Computed values

formula & space group & system & theory & remark & result \\
\hline
tetragonal BaScSe$_2$F & P4/mmm & electrons & r²SCAN+SOC & - & Seebeck coefficient (1e+18 cm⁻³ doping, 900 K) -576 μV K⁻¹; Seebeck coefficient (1e+19 cm⁻³ doping, 900 K) -379 μV K⁻¹; Seebeck coefficient (1e+20 cm⁻³ doping, 900 K) -195 μV K⁻¹; Seebeck coefficient (1e+21 cm⁻³ doping, 900 K) -67 μV K⁻¹ \\
δ′-strontium metasilicate & - & holes & r²SCAN+SOC & The holes are so heavy that they may hop rather than move in bands, which the calculation assumes & Seebeck coefficient (1e+18 cm⁻³ doping, 900 K) 795 μV K⁻¹; Seebeck coefficient (1e+19 cm⁻³ doping, 900 K) 597 μV K⁻¹; Seebeck coefficient (1e+20 cm⁻³ doping, 900 K) 398 μV K⁻¹; Seebeck coefficient (1e+21 cm⁻³ doping, 900 K) 195 μV K⁻¹ \\
orthorhombic PtP$_2$O$_6$ & Pmna & holes & HSE06+SOC & The holes are so heavy that they may hop rather than move in bands, which the calculation assumes & Seebeck coefficient (1e+18 cm⁻³ doping, 900 K) 828 μV K⁻¹; Seebeck coefficient (1e+19 cm⁻³ doping, 900 K) 630 μV K⁻¹; Seebeck coefficient (1e+20 cm⁻³ doping, 900 K) 431 μV K⁻¹; Seebeck coefficient (1e+21 cm⁻³ doping, 900 K) 231 μV K⁻¹ \\
hexagonal SiP$_2$O$_7$ (silicon pyrophosphate) & P6$_3$/m & electrons & HSE06+SOC & - & Seebeck coefficient (1e+18 cm⁻³ doping, 900 K) -553 μV K⁻¹; Seebeck coefficient (1e+19 cm⁻³ doping, 900 K) -356 μV K⁻¹; Seebeck coefficient (1e+20 cm⁻³ doping, 900 K) -172 μV K⁻¹ \\
tetragonal LaZnSbO & P4/nmm & electrons & HSE06+SOC & - & Seebeck coefficient (1e+18 cm⁻³ doping, 900 K) -129 μV K⁻¹; Seebeck coefficient (1e+19 cm⁻³ doping, 900 K) -238 μV K⁻¹; Seebeck coefficient (1e+20 cm⁻³ doping, 900 K) -109 μV K⁻¹ \\
monoclinic Bi$_2$Si$_2$O$_7$ & C2/m & electrons & r²SCAN+SOC & - & Seebeck coefficient (1e+18 cm⁻³ doping, 900 K) -620 μV K⁻¹; Seebeck coefficient (1e+19 cm⁻³ doping, 900 K) -422 μV K⁻¹; Seebeck coefficient (1e+20 cm⁻³ doping, 900 K) -231 μV K⁻¹; Seebeck coefficient (1e+21 cm⁻³ doping, 900 K) -81 μV K⁻¹ \\
cubic ordered Mg$_{0.125}$Zn$_{0.875}$Se & F-43m & electrons & HSE06+SOC & - & Seebeck coefficient (1e+18 cm⁻³ doping, 900 K) -391 μV K⁻¹; Seebeck coefficient (1e+19 cm⁻³ doping, 900 K) -203 μV K⁻¹; Seebeck coefficient (1e+20 cm⁻³ doping, 900 K) -69 μV K⁻¹ \\
rhombohedral ordered In$_{0.2}$Ga$_{0.8}$Sb & R3m & electrons & HSE06+SOC & - & Seebeck coefficient (1e+18 cm⁻³ doping, 900 K) -229 μV K⁻¹; Seebeck coefficient (1e+19 cm⁻³ doping, 900 K) -244 μV K⁻¹; Seebeck coefficient (1e+20 cm⁻³ doping, 900 K) -161 μV K⁻¹ \\